DFT results

## bare Ru(0001), C atom (bonded to H, 2 C and Ru, and to 2 Ru of the surface) of intact adsorbed (benzene)(1,3-cyclohexadiene)ruthenium, coverage 0.99 per nm²
RPBE ΔSCF on r²SCAN+rVV10 geometries results
remark: its lab check passed, but had no case like this; partly dissociated, with a bond stretched by over 18%; at best metastable, as a reacted form is lower
Fermi-referenced C 1s XPS binding energy calibrated to a single measured peak: 284.70 eV

## substitutional N at the O site in a-InGaZnO with In:Ga:Zn = 3:1:2, site: O, original bonds: O–In 2.07 Å, O–In 2.13 Å, O–In 2.15 Å
r²SCAN results
remark: a learned potential made the glass; not checked against measurements, and a related check on crystals missed; a single hole may be bound too weakly; one site in one model; in a larger cell the conduction band may take its electrons
E_CBM - E(0/-1): -0.53 eV
acceptor ionization energy (0/-1): 1.75 eV

## Σ33 (554)[1-10] symmetric tilt grain boundary in bcc Nb
PBEsol + Landauer transport results
remark: the same calculation in r2SCAN missed its lab check
RA product: 0.516 fΩ m²
R̄: 49.4 %
area-normalised Landauer conductance, G/A: 0.9577 ×10¹⁵ S/m²

## a free-standing (110) film of 8 cation layers cut from polar orthorhombic (Pca21) Hf0.5Zr0.5O2, polar axis c, Hf and Zr in alternate planes, with 3 × (O added as a peroxide) on each face per 37 Å² cell
r²SCAN+rVV10 results
remark: not checked against measurements
mean bond length of peroxide O bound to 3 cations (at the face with the higher vacuum level): 2.20 Å
mean Bader charge of peroxide O bound to 3 cations (at the face with the higher vacuum level): -0.79 e

## a free-standing (101) film of 6 cation layers cut from rutile (P42/mnm) TiO2, at +2% biaxial strain, bare
r²SCAN+rVV10 results
remark: not checked against measurements
mean QTAIM charge of the cations in cation plane 1 from the surface (top and bottom averaged): 2.28 e
mean QTAIM charge of the cations in cation plane 2 from the surface (top and bottom averaged): 2.35 e
mean QTAIM charge of the cations in cation plane 3 from the surface (top and bottom averaged): 2.35 e

## NH2/NH-terminated β-Si3N4(0001) (6.0 NH2 nm⁻², 6.0 NH nm⁻²), band of the symmetric N-H stretch of hydrogen-bonded NH2 bonded to Si (one mode per cell) at the reacting site before the step N-MoF5* + N2H4 → N-MoF4(NHNH2)* + HF (earlier: MoF6 binds at N-H and loses F as HF; one surface proton had also moved), simulation cell of 1.5 nm²
GGA-PBEsol results
average interatomic distance in the bonds that stretch: 1.025 Å

## wurtzite gallium nitride (space group No. 186), W at an interstitial site, total magnetic moment 1 μB for q = +5 and 0 μB for q = +4
HISS results
remark: an unsure charge correction; such barriers missed their lab check, and real ones can be far lower
Marcus activation energy for electron capture by the defect in charge state +5: 2.39 eV
classical hole capture barrier at charge +4 from the configuration coordinate diagram: 0.00 eV
hole capture barrier from Marcus theory (initial charge state +4): 0.00 eV

## amorphous MoO3 with 4.1 OH per nm² (a model of molybdenum's native oxide), tricarbonyl(trimethylenemethane)ruthenium adsorbed on a full inhibitor layer of acetic acid (bound by AcOH + OH* → C2H3O2* + H2O; 4.1 per nm²), less one molecule per cell,, 1.46 nm² cell
rev-vdW-DF2//r²SCAN+rVV10 results
remark: not checked against measurements; a structure isn't fully relaxed; one patch of a glass that a learned potential made; the reference layer relaxed to a lower form
molecular adsorption energy (negative if bound): -0.47 eV

## adsorbed SiF3I on Co/Si-terminated CoSi(100)
detailed balance with unit sticking on r²SCAN+rVV10//rev-vdW-DF2 results
remark: the same calculation in rev-vdW-DF2 missed its lab check on binding energies; the slab's lower magnetic state isn't used
log₁₀ of the desorption rate coefficient in s⁻¹ at 200 °C: 7.9
log₁₀ of the desorption rate coefficient in s⁻¹ at 300 °C: 9.3
log₁₀ of the desorption rate coefficient in s⁻¹ at 400 °C: 10.2

## 4H-silicon carbide, H at an interstitial site, 4H phase, in the -1 charge state
r²SCAN results
q_Bader(Si) averaged over 4 atoms 1.8 Å from the defect center: 2.74 e
q_Bader(C) averaged over 6 atoms 2.2 Å from the defect center: -2.73 e
q_Bader(Si) averaged over 5 atoms 3.6 Å from the defect center: 2.73 e
Bader atomic charge at a single C site (distance to defect centre: 3.7 Å): -2.72 e
Bader atomic charge at a single C site (distance to defect centre: 3.8 Å): -2.72 e

## hydrogenated a-SiCN containing 39 atom % H (Si36N22C28H54 supercell), reaction Si-H + NH3 → Si-NH2 + H2 of one molecule with one Si-H bond, one site selected as typical, initial bond length 1.49 Å, attacked Si linked to 1 H and 3 C, leaving-group H to 1 Si
r²SCAN+rVV10 results
remark: the glass is a bond-switching model
ΔZPE of the pre-reaction complex (vs. free molecule + bare glass): 0.08 eV
change in zero-point energy from the isolated gas molecule and empty glass to the transition state: -0.07 eV
ΔZPE of reaction (free gas + empty glass → reacted glass + gas-phase by-product): -0.19 eV

## non-crystalline In2O3, In atom (bonded to 5 O; 3.73 Å from the defect) at an O vacancy holding two H (charge +2; as one H on metal and a hydroxyl; the missing O was bonded to 4 In; nearest metals In at 2.0 Å, In at 2.3 Å, In at 2.4 Å, In at 3.0 Å and In at 3.7 Å)
r²SCAN results
remark: not checked against measurements; a learned potential made the glass; without the cell's charged background, about 0.2 eV higher per unit of positive charge; with the core hole its sign may differ
In 1s XPS binding energy shift (initial-state approximation) referenced to the mean of all In sites in the defect-free film: 0.12 eV
initial-state contribution to the In 1s binding energy shift, referenced to the same atom with no defect present: -0.14 eV

## non-crystalline Ga2O3, Ga atom (bonded to 4 O and 1 H; to 5 O without the defect; 1.81 Å from the defect) at an O vacancy holding two H (charge 0; as two H on metals; the missing O was bonded to 3 Ga; nearest metals Ga at 1.8 Å, Ga at 1.8 Å, Ga at 2.5 Å, Ga at 3.1 Å and Ga at 3.5 Å)
r²SCAN results
remark: not checked against measurements; a learned potential made the glass; with the core hole its sign may differ
Ga 1s XPS binding energy shift (initial-state approximation) referenced to the mean of all Ga sites in the defect-free film: 0.64 eV
initial-state contribution to the Ga 1s binding energy shift, referenced to the same atom with no defect present: 0.67 eV

## rutile-phase TiO2 doped substitutionally with 2 Al in place of Ti and interstitially with 2 Li per 8 formula units, minimum-energy configuration among those examined, no residual stress, sp. gr. C2, rutile parent-cell axes (a ≤ b)
GGA-PBEsol results
remark: not checked against measurements; undoped rutile TiO2 comes out much too soft; includes local shifts around the defects
mean Ti polar displacement along the a axis: 0.000 Å
polar displacement parallel to b averaged over titanium sites: 0.000 Å
avg. Ti polar shift ∥ c: 0.020 Å
polarization estimated from nominal ionic charges: 0.4 μC/cm²

## amorphous multicomponent oxide with In, Ga and Zn cations in a mole ratio of 2:2:1, O atom (bonded to 3 In; 2.58 Å from the defect) at interstitial H (charge -1; as H on metal; nearest metals Zn at 1.9 Å, In at 1.9 Å, In at 2.1 Å, In at 3.2 Å and In at 3.3 Å)
HSE06 on r²SCAN geometries results
remark: such values missed their lab check; a learned potential made the glass; usually not the lowest form at this charge
C_Q (e²qQ/h) of ¹⁷O: 2.94 MHz

## amorphous InGaZnO4 of low density (4.75 g/cm³), Zn atom (bonded to 4 O at 1.92 to 2.10 Å), defect-free, quenched sample 3
LAK on r²SCAN geometries results
remark: such values missed their lab check; a learned potential made the glass
⁶⁷Zn quadrupole coupling C_Q (eQV_zz/h): 22.2 MHz

## amorphous In-Ga-Zn oxide (In:Ga:Zn = 1:3:2), O atom (bonded to 2 Ga and 1 Zn; 2.89 Å from the defect) at an O vacancy holding one H (charge +1; as H on metal; the missing O was bonded to 1 In, 1 Ga and 2 Zn; nearest metals Ga at 1.8 Å, Zn at 1.9 Å, In at 2.4 Å, Zn at 2.6 Å and Ga at 3.6 Å)
LAK on r²SCAN geometries results
remark: such values missed their lab check; a learned potential made the glass
C_Q (e²qQ/h) of ¹⁷O: 4.94 MHz

## monoclinic HfO2(010) slab contacted on both sides by TiN(001), N atom (bonded to 5 Ti at 2.04 to 2.18 Å and 1 Hf at 2.68 Å; in the electrode's outer plane) in a stack
r²SCAN ΔSCF results
remark: atoms' shifts narrowly missed their lab check; one small model of the interface; the stack has a lower, rebuilt form
XPS binding energy of N 1s with respect to the Fermi level, calibrated to a single experimental line: 396.92 eV
ΔEB(N 1s) relative to the mean line inside the electrode: -0.11 eV

## amorphous multicomponent oxide with In, Ga and Zn cations in a mole ratio of 2:1:1, Zn atom (bonded to 4 O at 1.94 to 2.17 Å), no defects, quench #1
r²SCAN with semicore states results
remark: such values missed their lab check; a learned potential made the glass
⁶⁷Zn quadrupole coupling C_Q (eQV_zz/h): 23.8 MHz

## isolated neutral As–Br atom pair, unrestricted formalism, lowest electronic state obtained
scalar-relativistic r²SCAN results
twice the total spin projection (2S_z) at 1.2 Å: 2
twice the total spin projection (2S_z) at 1.3 Å: 2
twice the total spin projection (2S_z) at 1.4 Å: 2
twice the total spin projection (2S_z) at 1.5 Å: 2
twice the total spin projection (2S_z) at 1.6 Å: 2
twice the total spin projection (2S_z) at 1.8 Å: 2

## amorphous multicomponent oxide with In, Ga and Zn cations in a mole ratio of 1:4:1, O atom (neighbours Ga at 1.86 Å (which has 4 O), Ga at 1.92 Å (3 O), Ga at 1.92 Å (4 O); 2.67 Å from the defect) at an O vacancy (charge +1; the missing O was bonded to 1 In and 2 Ga; nearest metals In at 1.4 Å, Ga at 1.8 Å, Ga at 3.2 Å, Ga at 3.3 Å and Ga at 3.4 Å)
HSE06 on r²SCAN geometries results
remark: a learned potential made the glass; this form is never the stable one in HSE06
integrated s spin density within the atom's PAW sphere: 0.006 electrons
p spin population ρp inside the atom's PAW sphere: 0.052 electrons

## Si–Ge scission by HF2⁻(aq) in SiGe underneath its native oxide (cluster model: Si(OSiH3)(GeH3)2-GeH3), associative pathway, 3 additional explicit waters, etchant concentration 1 mol/L
PBE0-D3(BJ)/SMD//B3LYP-D4 results
remark: this method missed its lab check; the change with temperature is unreliable; rough, as its top isn't a saddle; ωB97M-V's barriers for Ge and SiGe are far above those from measured etch rates
per-bond log10 TST rate (rate in s⁻¹) for 1 M etchant at T = 80 °C: 0.5

## Σ33 (225)[1-10] symmetric tilt grain boundary in fcc Au
PBEsol + Landauer transport results
remark: the same calculation in r2SCAN missed its lab check; may include another fault beside the boundary; a lower structure may exist; may depend on the cell's size; the boundary changed form in its last relaxation
RA product: 0.150 fΩ m²
R̄: 11.6 %
area-normalised Landauer conductance, G/A: 0.7715 ×10¹⁵ S/m²

## the reaction CH3* → CH2* + H* on Mo(110) precovered with 7.1 CH3 per nm², 1.12 nm² cell
rev-vdW-DF2 results
remark: this method missed its lab check on clean surfaces' barriers
activation energy (Ea) relative to the adsorbed reactant state: 0.59 eV
transition-state destabilization relative to the clean surface, both energies referenced to the gas (positive = less stable): 0.71 eV

## Ta(110) with Sb in a quarter of its top layer
GGA-PBEsol results
remark: the added element's arrangement is assumed
electron work function: 4.26 eV

## aqueous conversion of [Fe(C3H4N2)(OH)(H2O)4]⁺ (octahedral, quintet, ligand bound by 1 ring N, protonated at ring N) to [Fe(C3H4N2)(OH)(H2O)2]⁺ (tetrahedral, quintet, ligand bound by 1 ring N, protonated at ring N), balanced by liquid water; ligand, in any protonation state: imidazole
LC-ωPBE-D3(BJ)/SMD//B3LYP-D4 with no outer waters results
remark: not checked against measurements
standard-state Gibbs free energy change (25 °C): -11.6 kJ/mol

## α-quartz germanium dioxide (space group No. 152), interstitial Li diffusion, path: the lowest for long-range travel along one line, charge +1
r²SCAN results
remark: not checked against measurements
migration energy barrier: 0.20 eV
activation volume for migration (positive when the barrier increases with pressure): 0.9 Å^3
rate of change of the diffusion barrier with equibiaxial tensile strain in the (001) plane: -9 meV/%
minimum strain derivative of the migration barrier over orientations, uniaxial stress along [100] (tensile strain positive): -13 meV/%
highest change in migration barrier per unit tensile strain over all orientations, uniaxial stress along [100]: 18 meV/%

## isolated neutral O–Ga atom pair, lowest-lying state found, measured from the free-atom dissociation limit
scalar-relativistic PBE0 results
remark: not checked against measurements
pair interaction energy at an interatomic distance of 0.4 Å: 954.7 eV
pair interaction energy at an interatomic distance of 0.45 Å: 670.8 eV
pair interaction energy at an interatomic distance of 0.5 Å: 482.6 eV
pair interaction energy at an interatomic distance of 0.6 Å: 266.2 eV
pair interaction energy at an interatomic distance of 0.7 Å: 156.3 eV
pair interaction energy at an interatomic distance of 0.8 Å: 94.39 eV

## amorphous carbon hydrogenated to 36 at.% H (model composition C96H54), reaction C=C + HF → C(F)-CH of one molecule with one C=C bond, at one 1.35 Å bond picked for a low transition state, with the attacked C bonded to 3 C, and the double bond's other C to 3 C at angles of 109° and 115° to the bond
r²SCAN+rVV10 results
remark: the glass is a bond-switching model
calculated Eg(Γ) before the molecule arrives: 2.04 eV
calculated supercell band gap at Γ with the unreacted molecule nearby: 2.02 eV
calculated gamma-point energy gap of the simulation cell at the TS geometry: 0.82 eV
calculated zone-centre energy gap of the cell at the product geometry: 2.07 eV

## Ga in place of one Rh atom 4.3 Å below the Al/Rh-terminated RhAl(110) surface
rev-vdW-DF2 results
remark: this method missed its lab check on pure metals
reaction energy of Ga-for-Rh substitution by GaH3 gas, with 3/2 H2(g) and solid Rh as by-products: 1.52 eV

## aqueous-phase [Mn(NH3)(H2O)5]3+, octahedral, S = 2
ωB97M-V/SMD//B3LYP-D4 with no outer waters results
Mn–NH3 Wiberg bond index: 0.53
smallest Wiberg bond order among the Mn–OH2 bonds: 0.23
max. WBI(Mn–OH2): 0.34

## hydrogen at the coincidence-lattice interface between the (111) face of Ir and the (001) face of TiN, Γ = 1/1.02 atoms/nm², 16:11 interface supercell, twisted by 4.3°, TiN lattice strained 3.6% and 0.3%
GGA-PBEsol results
remark: the same calculation in r2SCAN missed its lab check; an idealized interface, with no sites tried inside the TiN
solute-induced change in the work of separation per solute atom in the Rice-Wang model, solute on the TiN side after fracture (negative = embrittling): 0.38 eV